Q: What does DFT-LDA give for Cu2GaAlO4 (P-3m1) (+1.6% biaxial strain in the (0001) plane, other dimensions held) (remark: doubtful)?
A: The hole effective mass m_h* harmonically averaged over directions is 1.328 m₀.

Q: What does vdW-DF-C09 give for NaPbCoH6 (F-43m) (remark: doubtful)?
A: The hole effective mass m_h* harmonically averaged over directions is 1.842 m₀.

Task: estimate the rVV10 result for C5H5NTe3 (P-1) (remark: doubtful: the gap is so narrow that the bands may be inverted).
Answer: hole effective mass m_h* harmonically averaged over directions 0.628 m₀

Task: estimate the rVV10 result for YGaI2Cl2 (P-1) (+2% biaxial strain in the (001) plane, other dimensions held).
Answer: hole effective mass m_h* harmonically averaged over directions 0.748 m₀, E_strain 2.847 meV atom⁻¹ and mean in-plane normal stress in the tension-positive convention 0.602 GPa

Q: What does OFR2 give for the indium lead molybdenum oxide In2PbMo2O8 (R-3m)?
A: The hole effective mass m_h* harmonically averaged over directions is 1.459 m₀.

Task: estimate the r2SCAN meta-GGA result for Na5CuO2Te (P4/mmm) (+3.6% shear strain between [100] and [001]) (remark: doubtful: the cell may not be fully relaxed).
Answer: hole effective mass m_h* harmonically averaged over directions 1.281 m₀

Task: estimate the r2SCAN meta-GGA result for CdCsAs3O6 (R3) (remark: doubtful).
Answer: hole effective mass m_h* harmonically averaged over directions 1.087 m₀

Task: estimate the r2SCAN meta-GGA result for the magnesium tin oxide MgSnO2 (Pmn21) (fixed CdSnO2 cell).
Answer: hole effective mass m_h* harmonically averaged over directions 1.149 m₀

Task: estimate the DFT-LDA result for MgZrCoIn (F-43m) (on the lattice of MgZrIrIn).
Answer: hole effective mass m_h* harmonically averaged over directions 1.115 m₀, Voigt–Reuss–Hill shear modulus 36.60 GPa, VRH Young's modulus 97.20 GPa, elastic modulus C44 46.90 GPa and VRH Poisson's ratio 0.328

Task: estimate the AM05 result for PbB2Se4 (I422) (remark: doubtful).
Answer: hole effective mass m_h* harmonically averaged over directions 0.414 m₀

Task: estimate the SCAN result for dimorphite (tetraarsenic trisulfide) (biaxially strained by -1% in the (001) plane).
Answer: hole effective mass m_h* harmonically averaged over directions 1.712 m₀

Q: What does r2SCAN meta-GGA give for AlTaN2O (P4mm) (at 10 GPa) (remark: doubtful)?
A: The hole effective mass m_h* harmonically averaged over directions is 1.141 m₀.